Calculated properties

rev-vdW-DF2 predicts that SiClCH3* on Ir(111) has a net Bader charge on the adsorbate of 0.86 e, a work function change on adsorption (one adsorbate per 1.03 nm²) of -0.66 eV and a highest harmonic wavenumber of the adsorbate of 3033 cm-1. HSE06 on r2SCAN+rVV10 geometries gives antipolar orthorhombic (Pbca) ZrO2 with Mo on 12.5% of the cation sites and charge-compensating vacancies on 6.25% of the cation sites (σ = 0, single SQS configuration, Zr26Mo4O64) (remark: not checked against measurements) a theoretical band gap (counting any defect levels) of 3.02 eV. ωB97M-V//PBE0-D3(BJ) predicts that the gas-phase reaction Ga(iPr)3 → GaH(iPr)2 + propene (remark: not checked against measurements) has a reaction enthalpy at 298 K of 93.3 kJ/mol, a Gibbs energy of reaction at 298 K and 1 bar of 36 kJ/mol, a Gibbs energy of reaction at 500 K and 1 bar of -5 kJ/mol and a Gibbs energy of reaction at 700 K and 1 bar of -46 kJ/mol. r2SCAN+rVV10 predicts that the reaction Si-N + NH3 → Si-NH2 + H-N of one molecule with one Si-N bond in Hf2Si2O5N2 in non-crystalline form (at one 1.69 Å bond picked as typical, with the attacked Si bonded to 2 O and 2 N, and the leaving N to 3 Si at angles of 120° and 151° to the bond, at the transition state) (remark: a learned potential made the glass; other bonds change too; the attacked bond doesn't fully break) has an imaginary wavenumber with the rest of the glass held still of 574 cm-1, a distance from the attacked Si to the leaving N of 1.80 Å, a distance from the attacked Si to the molecule's N of 1.89 Å, a distance from the molecule's N to the transferred H of 1.54 Å and a distance from the leaving N to the transferred H of 1.14 Å. r2SCAN+rVV10 predicts that ZrO2 in the polar orthorhombic Pca2_1 structure with Gd replacing 3.12% and Ga replacing 3.12% of the cations, charge-balanced by vacancies on 1.56% of the O sites (zero pressure, single Zr30GdGaO63 SQS realization, uniform (no nucleation or domain walls) switching through the tetragonal phase) (remark: this method missed its lab check; real films switch at far lower fields) has an intrinsic coercive field from the path's steepest slope (forward) of 6.4 MV/cm and an intrinsic coercive field from the path's steepest slope (backward) of 5.4 MV/cm. r2SCAN+rVV10//rev-vdW-DF2 predicts that CF adsorbed on Ru(0001) (remark: the same calculation in rev-vdW-DF2 missed its lab check) has a formation energy (against CH4(g), HF(g) and H2(g)) of 1.12 eV. HSE06 (partly with r2SCAN force constants) + T-matrix and Boltzmann transport gives O-site C in monoclinic HfO2 [P21/c] (threefold-coordinated O site, charge state +4, C relaxed off-site into an interstitial–vacancy-like configuration, free-carrier scattering neglected, defect concentration 1×10²⁰ cm⁻³, directionally averaged) (remark: the same calculation in r2SCAN missed its lab check on dopants that give free carriers; the defect's scattering is probably a little low; the host's anharmonic force constants fit less well than usual) a lattice thermal conductivity at 300 K (free paths limited by boundaries to 20 nm) of 4.12 W/(m K), a lattice thermal conductivity at 300 K (free paths limited by boundaries to 100 nm) of 5.81 W/(m K) and a lattice thermal conductivity at 300 K (free paths limited by boundaries to 1000 nm) of 7.87 W/(m K). transition-state theory on HSE06-D3(BJ)//r2SCAN+rVV10 gives the reaction H* + H* → H2(g) (recombinative desorption) at two bonded surface atoms (Ga-H and N-H) on otherwise clean GaN(11-20) (1.14 nm² cell) (remark: r2SCAN+rVV10 missed its lab check on barriers) a log10 of the rate constant of crossing the barrier in s⁻¹ (700 °C) of 2.6, a log10 of the rate constant of crossing the barrier in s⁻¹ (900 °C) of 4.4 and a log10 of the rate constant of crossing the barrier in s⁻¹ (1100 °C) of 5.7. LAK on r2SCAN geometries gives a Zn atom (bonded to 5 O; 3.46 Å from the defect) at an O vacancy (charge 0; the missing O was bonded to 2 Ga and 1 Zn; nearest metals Zn at 1.6 Å, Ga at 1.8 Å, Ga at 1.8 Å, Zn at 3.2 Å and In at 3.4 Å) in melt-quenched amorphous InGaZnO4 (quench rate 270 K/ps) (remark: such values missed their lab check; a learned potential made the glass) a quadrupole coupling C_Q of ⁶⁷Zn of -22.9 MHz. r²SCAN predicts that P substituting for Ni at the coincidence interface of NiAl(110) with bcc Ta(110) (substituting on the most open Ni site, one solute atom per 0.70 nm², matched at 2:3 surface cells, rotated by 0°, Ta strained by 0.1% and 0.1%) (remark: not checked against measurements; an idealized interface, with no sites tried inside the Ta; the solute relaxes over 1 Å off that site) has a segregation energy from a substitutional site in bulk NiAl (negative if bound) of -2.33 eV. rev-vdW-DF2 predicts that W-site Co in free-standing 2H-WS2 single layer has a most stable charge with Fermi level in mid gap of 0.00 e. ωB97M-V//r2SCAN+rVV10 gives the reaction OH* + AcOH → OAc* + H2O (AcOH = acetic acid) on amorphous Al2O3 surface with an OH density of 7.2 nm⁻² (A = 1.11 nm² per cell) (remark: r2SCAN+rVV10 missed its lab check on barriers; one patch of a glass that a learned potential made; the slab has a lower form) a transition-state energy (relative to the separated reactants) of -0.85 eV. optB88-vdW//rev-vdW-DF2 predicts that the reaction 2 RuCl4(g) + 17/3 SiH3N(CH3)2(g) → Ru2Si3(s) + 8/3 SiHCl3(g) + 17/3 CH3NCH2(g) + 10 H2(g) (remark: this method missed its lab check, putting depositions too far uphill) has an electronic reaction energy of -4.70 eV, a reaction free energy with each gas at 1 bar (200 °C) of -11.87 eV, a reaction free energy with each gas at 1 bar (300 °C) of -13.10 eV and a reaction free energy with each gas at 1 bar (400 °C) of -14.35 eV. r2SCAN+rVV10 gives the reaction [C6H4N3]* + MoO2Cl2 → Cl* + [C6H4N3]MoO2Cl at a full inhibitor layer of benzotriazole (bound by benzotriazole + NH2* → C6H4N3* + NH3; 3.4 per nm²) on a-Si3N4 with 4.3 NH2/nm² and 4.3 NH/nm² (A = 1.16 nm² per cell) (remark: not checked against measurements; its edge-sharing tetrahedra may be unusually reactive; one patch of a glass that a learned potential made; the slab has a lower form) a reaction energy (from the separated reactants to the adsorbed products) of 0.32 eV and a reaction energy (from the separated reactants to the separated products) of 0.84 eV. transition-state theory on ωB97M(2)//PBE0-D3(BJ) gives the gas-phase reaction AlHMe2 + NH3 → AlMe2(NH2) + H2 (remark: not checked against measurements; the barrier from the reactants' complex may be much higher) a log10 of the rate per molecule in s⁻¹ under 100 Pa of the co-reactant (200 °C) of 1.3, a log10 of the rate per molecule in s⁻¹ under 100 Pa of the co-reactant (300 °C) of 1.5 and a log10 of the rate per molecule in s⁻¹ under 100 Pa of the co-reactant (400 °C) of 1.7. r2SCAN+rVV10//rev-vdW-DF2 predicts that Al(N(CH3)2)(C2H5)2* on Al-terminated Al3Ta(110) (remark: the same calculation in rev-vdW-DF2 missed its lab check; some starts fell apart, so it may be short-lived) has an adsorption energy (negative if bound) of -2.34 eV and a formation energy (against Al(s), CH4(g), NH3(g) and H2(g)) of 2.71 eV. HSE06 + one-dimensional multiphonon theory gives substitutional Fe in diamond cubic Si [Fd-3m] (μ_tot(q = 0) = 4 μB, μ_tot(q = -1) = 5 μB) (remark: the spin is unsure; the carrier changes its orbital on the way; from an extrapolated curve; other routes probably dominate; such values missed their lab check badly, and real capture can be far faster) a direct multiphonon capture cross-section at 300 K (hole capture at charge -1) of 8.7e-17 cm², a direct multiphonon capture cross-section at 150 K (hole capture at charge -1) of 3.9e-18 cm², a direct multiphonon capture cross-section at 450 K (hole capture at charge -1) of 5.5e-16 cm², a direct multiphonon capture coefficient at 300 K (hole capture at charge -1) of 1.4e-09 cm³/s and an activation energy of the capture cross-section near 300 K (hole capture at charge -1) of 0.12 eV. rev-vdW-DF2//r2SCAN+rVV10 gives the reaction O-H* + Hf(NMe2)4 → O-Hf(NMe2)3* + HNMe2 (Hf(NMe2)4 = tetrakis(dimethylamido)hafnium) at a full inhibitor layer of 1,2,4-triazole (bound by triazole + OH* → C2H2N3* + H2O; 3.4 per nm²) on amorphous SiO2 surface with an OH density of 4.1 nm⁻² (A = 1.45 nm² per cell) (remark: not checked against measurements; a higher saddle may lie on the way; an unconfirmed saddle; one patch of a glass that a learned potential made; the slab has a lower form) a transition-state energy (relative to the separated reactants) of 0.16 eV and an activation barrier (from the adsorbed state) of 1.03 eV. LAK on r2SCAN geometries gives an O atom (bonded to 1 In, 1 Ga and 1 Zn; 1.86 Å from the defect) at interstitial H (charge -1; as a hydroxyl; nearest metals Ga at 2.3 Å, Zn at 2.5 Å, Zn at 2.5 Å, Zn at 2.5 Å and Ga at 2.6 Å) in amorphous In-Ga-Zn oxide (In:Ga:Zn = 4:2:3) (remark: such values missed their lab check; a learned potential made the glass; it may ionize in a larger cell; metals trap two of the electrons, and in HSE06 such forms are almost never as stable as charge +1) a quadrupole coupling C_Q of ¹⁷O of -3.15 MHz. r2SCAN+rVV10 gives wurtzite Al0.75Sc0.25N with Si on 6.25% of the cation sites and compensating vacancies on 2.08% of the cation sites ((0001) film at -1% biaxial strain, one quasi-random Al32Sc12Si3N48 cell) (remark: this method missed its lab check) an optical permittivity perpendicular to c of 4.79 and an optical permittivity along c of 5.01. GGA-PBEsol gives Ti-site Zr in C54 TiSi2 [Fddd] (remark: not checked against measurements) a relaxation volume of 7.7 Å³, a slope of the formation energy with tensile biaxial strain in the (001) plane of -118 meV/% and a slope of the formation energy with tensile strain under uniaxial stress along [100] of -57 meV/%. r2SCAN-D4//ωB97X-D3(BJ) gives gaseous ZrCl2 (name: zirconium dichloride) (remark: not a one-electron transition, so may not be a spectrum's first strong band) a vertical ionization energy of 7.58 eV. ωB97M-V/SMD//B3LYP-D4 gives the aqueous cleavage of the Si-C bond of Si(OH)3-CH2Cl (a cluster model of a low-k film, as made or after a plasma) by OH⁻ (3 further explicit waters, etchant at 1 mol/L, associative path) (remark: this method missed its lab check) a Gibbs energy barrier at 25 °C (largest rise from the reactants or any minimum reached first) of 92.2 kJ/mol, a log10 of the Eyring rate per bond in s⁻¹ (25 °C, 1 mol/L of etchant) of -3.4 and a log10 of the second-order Eyring rate constant per bond in L mol⁻¹ s⁻¹ (25 °C, dilute limit) of -1.1. r²SCAN gives Ti-site Al adjacent to the H interstitial in anatase (TiO2) (defect charge of 0) (remark: such values missed their lab check) an initial-state O 1s binding-energy shift from the perfect crystal (one atom 1.0 Å from the defect's centre) of 0.64 eV, an initial-state O 1s binding-energy shift from the perfect crystal (one atom 1.6 Å from the defect's centre) of -0.27 eV, an initial-state O 1s binding-energy shift from the perfect crystal (one atom 2.1 Å from the defect's centre) of -0.25 eV, an initial-state O 1s binding-energy shift from the perfect crystal (one atom 2.3 Å from the defect's centre) of -0.32 eV, an initial-state O 1s binding-energy shift from the perfect crystal (one atom 2.6 Å from the defect's centre) of -0.29 eV and an initial-state O 1s binding-energy shift from the perfect crystal (one atom 2.9 Å from the defect's centre) of -0.28 eV. PBE0-D3(BJ)//ωB97X-D3(BJ) gives the gas-phase dissociative electron attachment e⁻ + SiMe3(StBu) → SiMe3⁻ + StBu (remark: not checked against measurements) a thermochemical threshold energy at 0 K of 3.01 eV. r2SCAN+rVV10 gives HfO2 (polar orthorhombic Pca2₁) doped with Mg on 3.12% of the cation sublattice and charge-balanced by vacancies on 1.56% of O sites (Hf31MgO63 SQS (one configuration), (001) film, in-plane strain -3% biaxial, single domain, long axis labelled 1, polarization axis labelled 3 with its sense taken from the fluorite parent) (remark: not checked against measurements) an elastic constant C44 of 96 GPa, an elastic constant C55 of 107 GPa and an elastic constant C66 of 153 GPa. GGA-PBEsol predicts that wurtzite GaN containing 8.33 at.% lutetium relative to total cations ((0001) film, -1% epitaxial strain, one Ga44Lu4N48 SQS supercell) (remark: the same calculation in HSE06 missed its lab check) has a theoretical band gap (counting any defect levels) of 2.02 eV. rev-vdW-DF2 gives atomic aluminum overlayer on the nickel (111) surface (in-plane cell area 0.85 nm²) (remark: lies above a mixture of thinner and denser layers in rev-vdW-DF2) a work function (4.7 per nm²) of 4.58 eV, a mean Bader charge per adsorbate (4.7 per nm²) of 0.89 e, a work function (7.1 per nm²) of 4.56 eV and a mean Bader charge per adsorbate (7.1 per nm²) of 0.79 e. PBEsol on HSE06 geometries predicts that the model's only Zn atom bonded to three O in the amorphous InGaZnO4 in a stack of SiO2 on InGaZnO4 (both amorphous, model 2) (remark: atoms' shifts narrowly missed their lab check; one small model of the interface) has an initial-state Zn 2p binding-energy shift (relative to the mean line inside the amorphous InGaZnO4) of 1.04 eV. r²SCAN predicts that an O atom (bonded to 3 In; 3.93 Å from the defect) at interstitial H (charge +1; as a hydroxyl; nearest metals In at 2.7 Å, In at 2.7 Å, In at 2.8 Å, In at 3.0 Å and In at 3.1 Å) in amorphous oxide with a metal composition of In:Ga:Zn = 4:1:1 (remark: such values missed their lab check; a learned potential made the glass; the structure isn't a minimum in HSE06; includes a lasting rearrangement of the glass) has a quadrupole coupling C_Q of ¹⁷O of 5.54 MHz and a field-gradient asymmetry η of 0.29. binary-encounter-Bethe (BEB) theory on Hartree-Fock orbitals with an ωB97M-V threshold predicts that gaseous Mn(MeCp)(CO)2 (name: dicarbonyl(methylcyclopentadienyl)manganese) (remark: not checked against measurements; Hartree-Fock's electronic state may differ from DFT's; a ground state's spin is unsure) has a total electron-impact ionization cross section at 50 eV of 18.3 Å², a total electron-impact ionization cross section at 70 eV of 20.1 Å², a total electron-impact ionization cross section at 100 eV of 20.2 Å², a total electron-impact ionization cross section at 200 eV of 16.9 Å², a total electron-impact ionization cross section at 500 eV of 10.4 Å² and a total electron-impact ionization cross section at 1000 eV of 6.43 Å². r2SCAN+rVV10 gives a surface Mo atom (bonded to H and 10 Mo, and to C of the adsorbate; level with the adsorbate-free surface's top heavy atom) beside intact adsorbed MeCHO on bare Mo(110) slab (areal coverage of 0.89 per square nanometer) a bond length Mo-H of 1.98 Å, a shortest bond length Mo-Mo of 2.64 Å, a longest bond length Mo-Mo of 3.25 Å and a bond length Mo-C (to the adsorbate) of 2.32 Å.